First-principles data

Mn2Fe3Ge [P63/mmc]; r2SCAN; modulus of rigidity (G) 77 GPa; Young's modulus (Y) 191 GPa
Fe4AlGe [F-43m]; r2SCAN; modulus of rigidity (G) 64 GPa; Young's modulus (Y) 162 GPa
monoclinic S₃V [P2₁/m]; r2SCAN+rVV10; modulus of rigidity (G) 25 GPa; Young's modulus (Y) 64 GPa
rhombohedral CaHf₃N₄ [R3̄m]; r2SCAN; modulus of rigidity (G) 161 GPa; Young's modulus (Y) 390 GPa
Sc6CP2 [P21/c]; r2SCAN; modulus of rigidity (G) 56 GPa; Young's modulus (Y) 139 GPa
orthorhombic CNd₂O₅ [Cmcm]; r2SCAN+rVV10; modulus of rigidity (G) 52 GPa; Young's modulus (Y) 138 GPa
cubic Ba₃BiO [Pm3̄m]; r2SCAN+rVV10; modulus of rigidity (G) 24 GPa; Young's modulus (Y) 62 GPa
tetragonal Pd₄PrSb₂ [P4₂/mnm]; r2SCAN; modulus of rigidity (G) 39 GPa; Young's modulus (Y) 106 GPa
monoclinic Si₄Ti₃Zr₂ [P2₁/c]; r2SCAN; modulus of rigidity (G) 109 GPa; Young's modulus (Y) 263 GPa
NbVO5 [P4/nmm]; r2SCAN; modulus of rigidity (G) 48 GPa; Young's modulus (Y) 123 GPa
MgHfBr6 [R3]; r2SCAN+U; modulus of rigidity (G) 6 GPa; Young's modulus (Y) 16 GPa
orthorhombic AlBa₂LiSi₂ [Ibam]; r2SCAN+rVV10; modulus of rigidity (G) 24 GPa; Young's modulus (Y) 60 GPa